Calculated properties

Ra<sub>2</sub>InRuO<sub>6</sub> [Fm-3m, no. 225]; r2SCAN + spin-orbit coupling; orbital moments (spins along c, Ru) -0.013 μB; orbital moments (spins along a, Ru) -0.011 μB
Ti3Fe8Sn [R3m]; r2SCAN + spin-orbit coupling; orbital moments (spins along c, Sn) 0.006 μB; orbital moments (spins along a, Sn) 0.008 μB
MnRh<sub>3</sub>In<sub>2</sub> [P-3m1, no. 164]; r2SCAN + spin-orbit coupling; orbital moments (spins along c, Mn) 0.019 μB; orbital moments (spins along a, Mn) 0.018 μB
Fe<sub>2</sub>Co<sub>4</sub>Ga<sub>2</sub>C [I4/mmm, no. 139]; r2SCAN + spin-orbit coupling; orbital moments (spins along c, Fe) 0.052 μB; orbital moments (spins along c, C) 0.006 μB; orbital moments (spins along a, Fe) 0.039 μB